| Crystal | Symmetry | System | Functional | Remark | Result |
|---|---|---|---|---|---|
| AlAs | - | As vacancy defect neighboring a Si atom occupying an Al lattice site, q = 0 | r2SCAN | the vacancy's electrons may be shared out unevenly | mean Bader charge per atom for 3 Al atoms lying 2.8 Å from the defect center 1.47 e; mean Bader charge per atom for 3 As atoms lying 3.1 Å from the defect center -1.73 e; mean Bader charge per atom for 6 As atoms lying 4.0 Å from the defect center -1.94 e; mean Bader charge per atom for 3 Al atoms lying 4.2 Å from the defect center 1.98 e |
| H interstitial in the interfacial region of Al2O3 on As-terminated (001) GaAs | - | 1.0 Å into the GaAs from interface 2, the lower As-terminated (001) face of GaAs against Al2O3, bonded to 1 As at charge +1, bonded to 1 As at charge -1, Fermi level at the VBM of GaAs, against H2 molecules | HISS | one site in one model; not checked against measurements | formation energy of the +1 charge state -1.18 eV; formation energy of the 0 charge state 0.41 eV; formation energy of the -1 charge state 1.16 eV |
| RuAl(100) surface reaction RuCl2(CO)3* → RuCl(CO)3* + Cl* (Al-terminated slab, 14.9 at./nm² of preadsorbed Al) | - | periodic surface cell of 1.07 square nanometres | RPBE//rev-vdW-DF2 | the layer is metastable; a lower path, on which other bonds change too, may exist | E_TS relative to the gas-phase reactant -1.22 eV |
| substitutional Y on the Mo site in freestanding 2H-MoSe2 monolayer | - | - | r2SCAN+rVV10 | such values missed their lab check | (-/2-) CTL below the CBM -0.01 eV |
| beta-Si3N4 | P63/m | Hf on Si's site next to a vacancy of N, on the N site with 3 Si neighbours at a mean 1.74 Å, net spin 1 μB at charge -2 and 0 μB at charge -3 | HSE06 + one-dimensional multiphonon theory | the repulsion is overstated; such values missed their lab check badly, and real capture can be far faster | electron capture cross-section σ_n at room temperature via direct multiphonon emission, defect charge q = -2 before capture 1.9e-21 cm²; electron capture cross-section σ_n at 150 K via direct multiphonon emission, defect charge q = -2 before capture 3.8e-23 cm²; electron capture cross-section σ_n at 450 K via direct multiphonon emission, defect charge q = -2 before capture 1.3e-20 cm²; nonradiative electron capture coefficient at room temperature, direct multiphonon emission, for a center initially in charge state -2 2.6e-14 cm³/s; activation energy of the electron capture cross-section near 300 K, charge state -2 0.13 eV |
| amorphous In-Ga oxide (In:Ga = 1:1) | - | Ga atom (neighbours O at 1.86, 1.94, 1.94, 1.97 and 1.99 Å; nearest metal Ga at 2.97 Å), defect-free, quenched sample 6 | HSE06 ΔSCF on r2SCAN geometries | not checked against measurements; a learned potential made the glass | Ga 2p XPS binding energy shift vs. the mean over Ga atoms in the defect-free film 0.13 eV |
| gas-phase dissociation MgCp(NEt2) → Mg(NEt2) + Cp | - | - | PBE0-D3(BJ)//ωB97X-D3(BJ) | not checked against measurements | BDE(0 K) 3.50 eV |
| corundum-type Ga2O3 | - | P atom occupying an O lattice site, q = +5, P relaxed off-site to a vacancy–interstitial-like geometry, no electron–phonon scattering, defect density 1e20 cm⁻³, isotropic average | r2SCAN + T-matrix and Boltzmann transport | this method missed its lab check on dopants that give free carriers; the defect's scattering is probably a little low | κ_L reduction at room temperature 38 %; defect contribution to the thermal resistivity at room temperature 37 m K/kW |
| gas-phase ligand exchange between PtH(CH3)(CO)2 and BH3 to form PtH2(CO)2 and BH2CH3 | - | - | transition-state theory with Eckart tunneling on ωB97M-V//ωB97X-D3(BJ) | not checked against measurements; overstated, as the saddle lies below the reactants | log₁₀ reaction probability per collision (100 °C, high-pressure limit) -5.1; log₁₀ reaction probability per collision (200 °C, high-pressure limit) -5.0; log₁₀ reaction probability per collision (300 °C, high-pressure limit) -4.9; log₁₀ reaction probability per collision (400 °C, high-pressure limit) -4.8 |
| layer of adsorbed NH2 on Al-terminated D0₂₃-ZrAl3(110) | - | periodic surface cell of 1.47 square nanometres | optB88-vdW//rev-vdW-DF2 | not checked against measurements; the surface itself rearranges | average formation energy per adsorbate at a coverage of 10.2 nm⁻², relative to gas-phase NH3 and H2 -0.89 eV |
| wet-chemical Si-Si bond oxidation by aqueous peracetic acid in a Si(OH)3-Si(SiH3)3 cluster representing silicon | - | microsolvated by 3 additional H2O, c(etchant) = 1 mol/L, oxidation in multiple steps | PBE0-D3(BJ)/SMD//B3LYP-D4 | this method missed its lab check | complexation free energy at 25 °C (reactant complex minus separated reactants) 9.2 kJ/mol; Gibbs free energy of the first transition state (Si-O bond formation and H transfer) relative to the separated reactants at 25 °C 69.0 kJ/mol; ΔG(INT1, adduct) at 25 °C relative to separated reactants 58.0 kJ/mol; relative free energy at 25 °C of the adduct formed as the second intermediate, with the sum of the isolated reactants set to zero 47.2 kJ/mol; relative free energy of the third TS with respect to the separated reactants, Si-O forms, Si-Si breaks, O-O breaks and H transfers, 25 °C 56.2 kJ/mol; ΔG(separated reactants → product complex) at 25 °C -483.0 kJ/mol |
| a-GaZnO (Ga:Zn = 2:1) | - | O atom (bonded to 3 Ga and 1 Zn; 3.46 Å from the defect) at an O vacancy (charge 0; the missing O was bonded to 2 Ga and 2 Zn; nearest metals Ga at 1.6 Å, Ga at 1.8 Å, Zn at 2.5 Å, Zn at 2.6 Å and Zn at 2.8 Å) | HSE06 on r2SCAN geometries | such values missed their lab check; a learned potential made the glass | ¹⁷O quadrupolar coupling constant C_Q -1.15 MHz |